compound	space group	case	method	remark	result
Y-substituted wurtzite Ga₀.₇₅Sc₀.₂₅N (8.33% cation-site substitution)	-	fully relaxed, one Ga₃₂Sc₁₂Y₄N₄₈ SQS, uniform switching through the layered hexagonal (P6_3/mmc) structure	LDA	-	c-axis spontaneous polarization, half the polarization change on switching 114.7 μC/cm2
amorphous oxide with a metal composition of In:Ga:Zn = 10:1:1	-	metal with a share of the trapped electrons at an O vacancy (charge 0)	r2SCAN	such values missed their lab check, which had only other elements; a learned potential made the glass; most sites may ionize in a larger cell; some sites include a lasting rearrangement of the glass	mean absolute ¹¹⁵In NQCC (C_Q) for 27 sites occupied by In 180 MHz; ¹¹⁵In quadrupole coupling e²qQ/h (C_Q), smallest magnitude among 27 sites occupied by In 64 MHz; magnitude of the ¹¹⁵In NQCC C_Q, highest of 27 In-occupied sites 345 MHz; spread (1 s.d.) in the absolute value of the nuclear quadrupole coupling constant C_Q of ¹¹⁵In among 27 sites where the atom is indium 65 MHz; site-averaged magnitude of C_Q for ¹¹⁵In coordinated to 3 O (3 sites) 242 MHz; site-averaged magnitude of C_Q for ¹¹⁵In coordinated to 4 O (15 sites) 180 MHz
[Cd(C₂H₄O₇P₂)(H₂O)₄]2− in water	-	distorted octahedral, singlet, ligand bound by 2 phosphoryl O, protonated at alcohol O; ligand, in any protonation state: 1-hydroxyethane-1,1-diphosphonate	B3LYP-D4/C-PCM with no outer waters	-	shortest bond length from Cd to the ligand's phosphoryl O 2.241 Å; longest bond length from Cd to the ligand's phosphoryl O 2.308 Å; d_min(Cd–OH2) 2.340 Å; Cd–H2O bond length (max) 2.450 Å
cubic Dy2O3	-	carbon dopant on a dysprosium site, Wyckoff 24d, CN = 6 (O), d_avg = 2.28 Å	G0W0 from r²SCAN + r²SCAN relaxation energies	a charge may not be stable; the host's gap may be too narrow; a doubtful quasiparticle; not converged with the cell's size; not checked against measurements; 4f levels left out	(2-/1-) thermodynamic transition level above the valence band edge 5.52 eV
Rh	Fm-3m	substitutional Sc on the Rh site at the 1/2⟨110⟩ 60° dislocation, b = 1/2⟨110⟩, line direction ⟨110⟩, slip plane (111), defect spacing of 8.0 Å along the line	PBEsol	-	d_NN(Sc) in the bulk 2.67 Å; q_Löwdin(Sc), bulk 0.28 e
interstitial O at the coincidence interface of tetragonal MoSi2(110) with Ti(0001)	-	one solute atom per 0.71 nm², matched at 4:9 surface cells, rotated by 0.1°, Ti strained by 2.8% and 2.5%	PBEsol	not checked against measurements; an idealized interface, with no sites tried inside the Ti	interstitial segregation energy from bulk MoSi₂ at the lowest-energy segregation site (negative if exothermic) -5.67 eV
heavily oxygen-doped GaN (P63mc, 6.25% of the nitrogen replaced, 2.7×10²¹ dopant atoms/cm³)	-	neutral dopants in a periodic supercell, undoped r2SCAN lattice parameters, without SOC	r2SCAN	not checked against measurements	change in energy on doping of the lowest level arising from the conduction band edge splitting -0.423 eV; spectral weight carried by the lowest level arising from the conduction-band-edge splitting 91 %; doping-induced energy shift of the second level from the bottom of the split CB edge manifold 1.423 eV; spectral weight of the second-lowest level of the split conduction band edge 8 %
the reaction NO* → N* + O* on Si-terminated Mo5Si3(110)	-	-	r²SCAN+rVV10//rev-vdW-DF2	the same calculation in rev-vdW-DF2 missed its lab check	E_a from the adsorbed reactant 0.40 eV
amorphous oxide with a metal composition of In:Ga:Zn = 1:3:2	-	Ga atom (neighbours O at 1.82, 1.83 and 1.85 Å; nearest metal Ga at 2.91 Å; 1.92 Å from the defect) with the most spin in its sphere at an O vacancy (charge +1; the missing O was bonded to 2 Ga and 1 Zn; nearest metals Ga at 1.6 Å, Ga at 1.9 Å, Zn at 2.1 Å, Zn at 3.8 Å and Ga at 3.8 Å)	HSE06 on r²SCAN geometries	a learned potential made the glass; this form is never the stable one in HSE06	N_s↑ − N_s↓ in the atom's PAW sphere 0.061 electrons; on-site p spin magnetisation within the PAW radius 0.089 electrons; d-orbital spin population in the atom's PAW sphere 0.015 electrons
gas-phase reaction NbF5 + H2 → NbHF4 + HF	-	-	ωB97M-V//PBE0-D3(BJ)	not checked against measurements	ΔrH(298 K) 151.6 kJ/mol; Gibbs free energy change of the reaction at 298 K and 1 bar 142 kJ/mol; Gibbs free energy change of the reaction at 500 K and 1 bar 135 kJ/mol; Gibbs free energy change of the reaction at 700 K and 1 bar 129 kJ/mol
an isolated pair of neutral Cd and Bi atoms	-	lowest electronic state found	scalar-relativistic r²SCAN	-	energy of the second-lowest electron configuration found relative to the lowest at r = 2.6 Å 0.29 eV; energy of the second-lowest electron configuration found relative to the lowest at r = 2.8 Å 0.58 eV
Sc₂Ru₁₂P₇	P-6	after r2SCAN structural relaxation	r2SCAN	-	v_F (Fermi-surface average) 2.30 ×10⁵ m/s
cleavage of the Si-O bond in the hydrogen silsesquioxane model cluster SiH₂(OH)-OSiH₃ by aqueous OH⁻	-	with 3 extra explicit water molecules and 1 M etchant, via an associative route	r²SCAN-D4/SMD//B3LYP-D4	this method missed its lab check	largest free energy barrier at 25 °C measured from the reactants or any preceding minimum 43.9 kJ/mol; base-10 logarithm of the per-bond Eyring rate in s⁻¹ at 25 °C and an etchant concentration of 1 mol L⁻¹ 5.1
unsupported 2-cation-layer HfO₂ (100) slab cleaved from the centrosymmetric orthorhombic Pbcn phase	-	pristine surface, indexed using lattice parameters 4.9, 5.7 and 5.2 Å	PBEsol on r²SCAN+rVV10 geometries	not checked against measurements	parent-crystal ΔE vs. bulk monoclinic (P21/c) 133.1 meV per cation
S in place of Si at the WSi₂(110) (tetragonal) / TaN(0001) (WC-type, Ta-terminated) coincidence interface	-	one solute atom per 0.71 nm², with TaN strained 3.1% and 2.3% to fit a 4:9 surface-cell match at 0.2° rotation	r2SCAN	not checked against measurements; an idealized interface, with no sites tried inside the TaN; the host has moments that may be an artifact; the conductor would break within itself first	energy change on moving a substitutional solute atom from bulk WSi₂ to the TaN fracture surface -5.14 eV
isolated Li atom dissolved interstitially in an amorphous Si-rich SiN:H dielectric (H atomic fraction 13%)	-	for q = +1, averaged over cells with only the lowest-energy site of each counted	r2SCAN	the glass is a bond-switching model	M_tot 0 μB
amorphous oxide with a metal composition of In:Ga:Zn = 1:2:1	-	O atom (bonded to 1 In, 1 Ga and 2 Zn; 3.14 Å from the defect) at interstitial H (charge -1; as a hydroxyl; nearest metals Ga at 2.5 Å, Ga at 2.6 Å, Ga at 2.6 Å, Ga at 2.6 Å and In at 2.6 Å)	r2SCAN	not checked against measurements; a learned potential made the glass; metals trap two of the electrons, and in HSE06 such forms are almost never as stable as charge +1; without the cell's charged background, about 0.2 eV higher per unit of positive charge; with the core hole its sign may differ	initial-state oxygen 1s core-electron binding energy minus its mean value in the film without defects 0.09 eV; initial-state oxygen 1s core-electron binding energy minus that of the same atom without the defect -0.04 eV
defect complex V_O + 2 H near the heterointerface of an amorphous Al₂O₃ film on amorphous InGaZnO₄	-	at a depth of 2.0 Å in amorphous Al₂O₃ from interface 2	HSE06	one site in one model; a lower structure may be missing; not checked against measurements	total binding energy with respect to 2 isolated H atoms (positive = stable), with the charge state held at +2 4.76 eV
amorphous Al₂O₃ with 7.2 OH/nm²	-	reaction C4H4N* + H2 → pyrrole + H* at a full inhibitor layer of pyrrole (bound by pyrrole + OH* → C4H4N* + H2O; 2.7 per nm²), surface cell area 1.11 nm²	HSE06-D3(BJ)//r²SCAN+rVV10	r2SCAN+rVV10 missed its lab check on layers' densities and losses; one patch of a glass that a learned potential made; the slab has a lower form	energy change of reaction from isolated reactants to adsorbed products 0.78 eV; reaction energy to the fully separated products, referenced to the separated reactants 1.54 eV; E_des of the gaseous product 0.76 eV
rutile-type TiO₂ with 2 substitutional Al on the Ti sublattice and 1 vacancy on the O sublattice per 16-formula-unit cell	-	single-domain (100) film held at +1% biaxial strain, 0 K, fixed cell, most favorable configuration found, space group P1, ideal rutile coordinate system	LDA	the same calculation in r2SCAN+rVV10 missed its lab check; the rutile cell can't hold a distortion that may lower it; the cell is polar, so this may be a frozen ferroelectric's response; undoped rutile TiO2 comes out much too soft	large-signal ε_r (E ⊥ film plane, ±1 MV/cm) 83.6; electric-field-induced polarisation at 1 MV/cm along the stiffer of the two film-normal directions 7.19 μC/cm2; out-of-plane energy storage density at 1 MV/cm (stiffer polarity) 3.47 J/cm³
SiO₂ in non-crystalline form	-	one He atom, at the minimum-energy site of one simulation cell, centre 3.03 Å from the closest atom of the guest-free glass, closest contact He···O = 3.04 Å	r²SCAN on r²SCAN+rVV10 geometries	not checked against measurements; a learned potential made the glass	incorporation energy E_inc (free-gas reference, negative means bound) 0.00 eV
Si₀.₅Ge₀.₅(100)-(2×1) with its dimer atoms each bearing one Cl	-	etch step (*Si)SiCl3 + HCl(g) → *SiH + SiCl4(g) (HCl breaking the last Si-Si back bond; once the site has reacted with 2 HCl), 1.22 nm² supercell	HSE06-D3(BJ)//r²SCAN+rVV10 with a CCSD(T) cluster correction	r2SCAN+rVV10 missed its lab check on barriers; a higher saddle may lie on the way; a lower path may exist; includes the strain of a crowded layer; one random arrangement of the alloy	E_a from the adsorbed state 2.22 eV; transition-state energy relative to the separated reactants 2.04 eV; reverse barrier height referenced to the adsorbed products 3.94 eV; overall energy barrier, desorption included (largest energy rise from any state to any later state) 2.22 eV
(01-12) InF₃	-	ligand transfer F* + AlCl(CH3)2 → CH3* + AlFCl(CH3), which hands CH3 to a top In atom (originally bonded to 6 F), 1.17 nm² supercell	r²SCAN+rVV10	not checked against measurements	adsorption energy before reaction (negative if bound) -2.19 eV; energy of the separated products relative to the separated reactants -0.32 eV; reaction energy to the adsorbed products, referenced to the separated reactants, excluding desorption -2.17 eV; desorption energy of the volatile product 1.84 eV
orthorhombic Sb2Se3	Pnma	In on Sb's site, on the 4c site with 5 Se neighbours at a mean 2.84 Å, in the growth that favours it most, with chemical potentials relative to the elements of -1.01 eV for In and 0 eV for Sb	r²SCAN+rVV10 with HSE06 band edges	not checked against measurements	formation energy at the VBM for charge state 0 0.48 eV; formation energy for E_F in the middle of the band gap 0.48 eV